* LaRu₂Ga₂ (I4/mmm): r²SCAN+SOC average volume per atom 18.8 Å³/atom
* AuBe5-type ZrNi₅ (F4̄3m): HSE spin polarization near the Fermi level -12.58 %, maximum site-projected spin moment 0.993 Bohr magnetons
* ordered AlAs₀.₂₅Sb₀.₇₅ (Pmm2): OFR2 ΔE_f -0.28 eV per atom
* MgHfPd₂ (Fm3̄m), +2% biaxial strain in the (111) plane: LAK N(E) within ~0.2 eV of E_F 0.546 states/eV per atom, mean Fermi velocity ⟨v_F⟩ 6.345 10⁵ m/s, strain energy 8.540 meV per atom, mean in-plane stress σ_∥ (positive = tensile) 3.711 GPa
* Ni₃Ag₂Bi (P6̄m2): SevenNet-0 (machine-learned potential) ΔE_f 0.22 eV per atom
* TaWRu4Pt2 (I4/mmm): HSE lowest optical-branch frequency at the BZ center (negative for an imaginary mode) -25.28 cm-1
* CaCdSi (P4/nmm): PET-OMAD-S (machine-learned potential) elastic stiffness constant C44 34.54 GPa, Poisson's ratio (Hill) 0.242, speed of sound (longitudinal, polycrystalline) 4.775 km s⁻¹, transverse sound velocity v_t of the polycrystalline aggregate 2.784 km s⁻¹, elastic Debye temperature θ_D 326.2 K
* AlB2N3 (P3m1), at 5 GPa: PBEsol+D3 average volume per atom 7.2 Å³/atom